DFT results

Crystal  Case  Theory  Remark  Result
amorphous Al2O3 with 7.2 OH per nm²  bis(acetylacetonato)dioxomolybdenum adsorbed on a full inhibitor layer of acetic acid (bound by AcOH + OH* → C2H3O2* + H2O; 5.4 per nm²), less one molecule per cell,, 1.11 nm² cell  transition-state theory on HSE06-D3(BJ)//r²SCAN+rVV10  not checked against measurements; one patch of a glass that a learned potential made; the reference layer relaxed to a lower form; the slab has a lower form; with estimated vibrations  Arrhenius activation energy of molecular desorption at 250 °C 1.10 eV; log10[k_des,mol (s⁻¹)] at 150 °C 5.5; log10[k_des,mol (s⁻¹)] at 250 °C 8.0; log10[k_des,mol (s⁻¹)] at 350 °C 9.7
bare Ru(0001) surface  TiBr4 adsorbed on a full inhibitor layer of aniline (bound by aniline → C6H6N* + ½ H2; 1.9 per nm²), less one molecule per cell,, slab cell with a surface area of 1.57 nm²  transition-state theory on rev-vdW-DF2//r²SCAN+rVV10  not checked against measurements; a better pose may have been missed; with estimated vibrations  Arrhenius activation energy of molecular desorption at 400 °C 1.06 eV; log10[k_des,mol (s⁻¹)] at 250 °C 7.3; log10[k_des,mol (s⁻¹)] at 400 °C 9.6; log10[k_des,mol (s⁻¹)] at 550 °C 11.0
amorphous HfO₂ surface with an OH density of 6.7 nm⁻²  tetrakis(ethylmethylamido)hafnium adsorbed on a full inhibitor layer of ethanol (bound by EtOH + OH* → C2H5O* + H2O; 5.9 per nm²), less one molecule per cell,, slab cell with a surface area of 1.19 nm²  transition-state theory on ωB97M-V//r²SCAN+rVV10  not checked against measurements; crowded by its periodic images; one patch of a glass that a learned potential made; with estimated vibrations  Arrhenius activation energy of molecular desorption at 250 °C 1.02 eV; log10[k_des,mol (s⁻¹)] at 150 °C 8.2; log10[k_des,mol (s⁻¹)] at 250 °C 10.6; log10[k_des,mol (s⁻¹)] at 350 °C 12.2
α-cristobalite SiO2(101) with 4.9 NH2 per nm²  Mo(CO)6 adsorbed, 1.63 nm² cell  transition-state theory on optB88-vdW//r²SCAN+rVV10  not checked against measurements; the slab has a lower form; the surface is metastable, as it has a lower form  Arrhenius activation energy of molecular desorption at 250 °C 0.51 eV; log10[k_des,mol (s⁻¹)] at 150 °C 10.5; log10[k_des,mol (s⁻¹)] at 250 °C 11.7; log10[k_des,mol (s⁻¹)] at 350 °C 12.5; log10[k_des,mol (s⁻¹)] at 450 °C 13.0
hydroxylated monoclinic ZrO₂ (1̄11) surface with a bridging OH density of 4.5 nm⁻²  tricarbonyl(cycloheptatriene)molybdenum adsorbed, slab cell with a surface area of 1.33 nm²  transition-state theory on r²SCAN+rVV10  not checked against measurements; a lower, reacted state exists; includes a rearrangement of the surface  Arrhenius activation energy of molecular desorption at 250 °C 1.02 eV; log10(ν_des / s⁻¹) for desorption of the intact molecule at 250 °C 18.6; log10[k_des,mol (s⁻¹)] at 150 °C 6.4; log10[k_des,mol (s⁻¹)] at 250 °C 8.7; log10[k_des,mol (s⁻¹)] at 350 °C 10.3; log10[k_des,mol (s⁻¹)] at 450 °C 11.4
OH/H-terminated Si(100)-(2×1) (one of each per dimer, all OH on the same side of the dimer row)  MoCl5 adsorbed, slab cell with a surface area of 1.18 nm²  transition-state theory on HSE06-D3(BJ)//r²SCAN+rVV10  not checked against measurements; a lower, reacted state exists; includes a surface proton's move  Arrhenius activation energy of molecular desorption at 250 °C 1.78 eV; log10[k_des,mol (s⁻¹)] at 150 °C -2.0; log10[k_des,mol (s⁻¹)] at 250 °C 2.1; log10[k_des,mol (s⁻¹)] at 350 °C 4.8; log10[k_des,mol (s⁻¹)] at 450 °C 6.8
bare W-terminated WC(0001)  tetrakis(dimethylamido)hafnium adsorbed on a full inhibitor layer of aniline (bound by aniline → C6H6N* + ½ H2; 3.4 per nm²), slab cell with a surface area of 0.88 nm²  transition-state theory on optB88-vdW//r²SCAN+rVV10  not checked against measurements; crowded by its periodic images; the layer has a lower form; with estimated vibrations  Arrhenius activation energy of molecular desorption at 250 °C 1.11 eV; log10[k_des,mol (s⁻¹)] at 150 °C 5.8; log10[k_des,mol (s⁻¹)] at 250 °C 8.4; log10[k_des,mol (s⁻¹)] at 350 °C 10.1
a-Si₃N₄ with 4.3 NH₂/nm² and 4.3 NH/nm²  bis(ethylcyclopentadienyl)ruthenium adsorbed on a full inhibitor layer of (3-aminopropyl)triethoxysilane (bound by APTES → SiC9H22NO3* + H*; 1.7 per nm²), slab cell with a surface area of 1.16 nm²  transition-state theory on rev-vdW-DF2//r²SCAN+rVV10  not checked against measurements; one patch of a glass that a learned potential made; the reference layer relaxed to a lower form; the slab has a lower form; with estimated vibrations  Arrhenius activation energy of molecular desorption at 250 °C 0.67 eV; log10[k_des,mol (s⁻¹)] at 150 °C 10.3; log10[k_des,mol (s⁻¹)] at 250 °C 11.8; log10[k_des,mol (s⁻¹)] at 350 °C 12.8